DFT results

| Compound | Space group | System | Theory | Remark | Result |
|---|---|---|---|---|---|
| CuCaTeF | P4/nmm | +1.5% biaxial strain in the (001) plane, other dimensions held | r2SCAN | - | frequency of the lowest Γ-point optical mode (negative values denote imaginary frequencies) 20.91 1/cm |
| MgCaBa | I4mm | - | PET-OMat-S (machine-learned potential) | - | C44 12.73 GPa; Voigt-Reuss-Hill Poisson ratio ν_VRH 0.249; polycrystalline longitudinal elastic wave velocity v_l 3.138 km/s; polycrystalline transverse sound velocity 1.813 km/s; Debye temperature Θ_D from the average sound velocity 172.7 K |
| Ge6SiC | R3m | +1% uniaxial strain along [0001], other dimensions held | r2SCAN | - | DOS within ~0.2 eV of E_F 0.060 states/eV per atom; strain energy E_s 1.197 meV/atom; uniaxial normal stress (compression negative) 1.956 GPa |
| IrMo | P4/mmm | - | SevenNet-l3i5 (machine-learned potential) | - | frequency of the lowest Γ-point optical mode (negative values denote imaginary frequencies) 84.27 1/cm |
| zinc blende InN | - | +2.4% biaxial strain in the (001) plane | vdW-DF3-opt1 | - | strain energy E_s 6.437 meV/atom; average of the two in-plane principal stresses (tension taken as positive) 2.808 GPa |
| SnTiSe4 | C2/m | +1.2% biaxial strain in the (100) plane | rVV10 | - | calculated band gap 0.00 eV |
| alpha-O | C2/m | - | r2SCAN+D3(BJ) | - | average volume per atom 17.8 A^3/atom |
| Ba2BiSbO2Te3 | Cm | - | HSE06 | doubtful: it includes the strain energy of another functional's geometry | mixing energy relative to Ba2Bi2O2Te3 and Ba2Sb2O2Te3 in the C2/m structure -0.389 meV/atom |
| spinel In2CdO4 | Fd-3m | +2.4% biaxial strain in the (111) plane | PBEsol | without LO-TO splitting | highest optical phonon frequency at Γ 559 1/cm |
| Hg5S2Se2Te | R3m | - | vdW-DF-C09 | - | average volume per atom 29.0 A^3/atom |
| RbZnP | P4/nmm | - | optPBE-vdW | without LO-TO splitting | highest optical phonon frequency at Γ 257 1/cm |
| AuScCa2O6 | Fm-3m | - | r2SCAN | without LO-TO splitting | highest optical phonon frequency at Γ 843 1/cm |
| Si2GeSn | Cm | -1% uniaxial strain along [010] | PBEsol | without LO-TO splitting | highest optical phonon frequency at Γ 430 1/cm |
| Mg2Ge2P3As | C2 | - | HISS | - | m_h* (harmonic average over directions) 0.297 m_0; G_VRH 37.06 GPa; polycrystalline Young's modulus (Hill) 95.26 GPa; maximum zone-centre phonon frequency ω_max of the modelled cell 401.5 1/cm; Voigt-Reuss-Hill Poisson ratio ν_VRH 0.285; polycrystalline longitudinal elastic wave velocity v_l 6.059 km/s |
| Ca2Rh6GaSnGe2 | P-6m2 | - | r2SCAN | - | enthalpy of formation -0.68 eV/atom |
| Al6Rh4NbTa | I4/mmm | - | LDA | - | average volume per atom 14.0 A^3/atom |